{"formula": "non-crystalline In–Ga–Zn oxide with [In]:[Ga]:[Zn] = 1:2:1", "case": "O atom (bonded to 3 Ga; 2.97 Å from the defect) at an O vacancy holding two H (charge 0; as two H on metals; the missing O was bonded to 1 In, 2 Ga and 1 Zn; nearest metals Ga at 1.8 Å, Ga at 2.1 Å, In at 2.1 Å, Zn at 2.6 Å and Zn at 3.6 Å)", "xc": "r2SCAN meta-GGA", "remark": "such values missed their lab check; a learned potential made the glass", "electric quadrupole coupling constant C_Q of the O-17 nucleus [MHz]": 5.72, "electric-field-gradient (EFG) asymmetry η": 0.43}
{"formula": "a-InGaZnO4 at a low density of 4.75 g/cm³", "case": "O atom (bonded to 2 Ga and 1 Zn; 2.68 Å from the defect) at interstitial H (charge +1; as a hydroxyl; nearest metals Zn at 2.5 Å, Ga at 2.6 Å, Zn at 2.6 Å, In at 2.6 Å and In at 2.8 Å)", "xc": "LAK on r2SCAN geometries", "remark": "such values missed their lab check; a learned potential made the glass; the sign means little, as η is near 1", "electric quadrupole coupling constant C_Q of the O-17 nucleus [MHz]": 4.38}
{"formula": "amorphous indium-zinc oxide (1:3 In:Zn)", "case": "O atom (bonded to 1 In and 3 Zn at 1.94 to 2.09 Å), quenched sample no. 4, free of defects", "xc": "r2SCAN meta-GGA", "remark": "such values missed their lab check; a learned potential made the glass; the sign means little, as η is near 1", "electric quadrupole coupling constant C_Q of the O-17 nucleus [MHz]": 1.71, "electric-field-gradient (EFG) asymmetry η": 1}
{"formula": "non-crystalline In–Ga–Zn oxide with [In]:[Ga]:[Zn] = 1:3:6", "case": "O atom (neighbours Zn at 1.88 Å (which has 4 O), Zn at 1.94 Å (3 O), In at 2.11 Å (5 O), Zn at 2.41 Å (5 O); 3.21 Å from the defect) at an O vacancy (charge 0; the missing O was bonded to 1 Ga and 3 Zn; nearest metals Zn at 1.5 Å, Zn at 1.6 Å, Zn at 1.9 Å, Ga at 2.6 Å and Zn at 3.1 Å)", "xc": "LAK on r2SCAN geometries", "remark": "such values missed their lab check; a learned potential made the glass; includes a lasting rearrangement of the glass", "electric quadrupole coupling constant C_Q of the O-17 nucleus [MHz]": 3.98, "electric-field-gradient (EFG) asymmetry η": 0.46}
{"formula": "am-In2O3", "case": "O atom (bonded to 4 In at 2.22 to 2.47 Å), quenched sample no. 4, free of defects", "xc": "r2SCAN with semicore states", "remark": "such values missed their lab check; a learned potential made the glass", "electric quadrupole coupling constant C_Q of the O-17 nucleus [MHz]": -2.74}
{"formula": "amorphous In-Zn oxide (In:Zn = 5:1)", "case": "O atom (bonded to 1 In and 3 Zn; 3.64 Å from the defect) at interstitial H (charge +1; as a hydroxyl; nearest metals Zn at 2.6 Å, In at 2.7 Å, Zn at 2.8 Å, In at 2.9 Å and In at 3.2 Å)", "xc": "LAK on r2SCAN geometries", "remark": "such values missed their lab check; a learned potential made the glass", "electric quadrupole coupling constant C_Q of the O-17 nucleus [MHz]": -2.60}
{"formula": "non-crystalline In–Ga–Zn oxide with [In]:[Ga]:[Zn] = 10:1:1", "case": "O atom (bonded to 2 In, 1 Ga and 1 Zn; 3.35 Å from the defect) at interstitial H (charge -1; as a hydroxyl; nearest metals In at 2.5 Å, In at 2.8 Å, In at 2.8 Å, Ga at 2.8 Å and Zn at 2.9 Å)", "xc": "HSE06 on r2SCAN geometries", "remark": "such values missed their lab check; a learned potential made the glass; it may ionize in a larger cell; metals trap two of the electrons, and in HSE06 such forms are almost never as stable as charge +1; includes a lasting rearrangement of the glass", "electric quadrupole coupling constant C_Q of the O-17 nucleus [MHz]": 2.13}
{"formula": "non-crystalline In–Ga–Zn oxide with [In]:[Ga]:[Zn] = 4:1:1", "case": "O atom (bonded to 3 In; 2.48 Å from the defect) at an O vacancy (charge 0; the missing O was bonded to 1 In and 2 Ga; nearest metals Ga at 1.4 Å, In at 1.9 Å, Ga at 2.0 Å, In at 3.5 Å and In at 3.6 Å)", "xc": "HSE06 on r2SCAN geometries", "remark": "such values missed their lab check; a learned potential made the glass", "electric quadrupole coupling constant C_Q of the O-17 nucleus [MHz]": 5.43}
{"formula": "non-crystalline In–Ga–Zn oxide with [In]:[Ga]:[Zn] = 2:2:1", "case": "O atom (bonded to 2 Ga and 1 Zn; 3.03 Å from the defect) at interstitial H (charge +1; as a hydroxyl; nearest metals Ga at 2.3 Å, Zn at 2.6 Å, Ga at 2.9 Å, In at 3.1 Å and Ga at 3.2 Å)", "xc": "LAK on r2SCAN geometries", "remark": "such values missed their lab check; a learned potential made the glass; includes a lasting rearrangement of the glass", "electric quadrupole coupling constant C_Q of the O-17 nucleus [MHz]": 5.11}
{"formula": "amorphous In-Ga-Zn oxide (In:Ga:Zn = 1:1:4)", "case": "O atom (bonded to 1 Ga and 2 Zn; 2.79 Å from the defect) at an O vacancy holding one H (charge -1; as H on metal; the missing O was bonded to 2 Ga and 1 Zn; nearest metals Ga at 1.8 Å, Zn at 1.9 Å, Ga at 2.7 Å, Ga at 3.1 Å and Ga at 3.4 Å)", "xc": "HSE06 on r2SCAN geometries", "remark": "such values missed their lab check; a learned potential made the glass; it may ionize in a larger cell; metals trap two of the electrons, and in HSE06 such forms are almost never as stable as charge +1", "electric quadrupole coupling constant C_Q of the O-17 nucleus [MHz]": -4.19}
{"formula": "amorphous Ga-Zn oxide (Ga:Zn = 5:1)", "case": "O atom (bonded to 2 Ga and 1 Zn at 1.85 to 1.93 Å), defect-free, quenched sample 1", "xc": "HSE06 on r2SCAN geometries", "remark": "such values missed their lab check; a learned potential made the glass", "electric quadrupole coupling constant C_Q of the O-17 nucleus [MHz]": 5.96}
{"formula": "non-crystalline In–Ga–Zn oxide with [In]:[Ga]:[Zn] = 2:1:2", "case": "O atom (bonded to 2 In and 2 Zn at 1.99 to 2.22 Å), quenched sample no. 3, free of defects", "xc": "HSE06 on r2SCAN geometries", "remark": "such values missed their lab check; a learned potential made the glass", "electric quadrupole coupling constant C_Q of the O-17 nucleus [MHz]": 3.75}